Compound & Space group & Method & Electronic DOS at the Fermi energy [per eV per atom] \\
\hline
Ti3Au4Al & I4/mmm & r²SCAN & 0.43 \\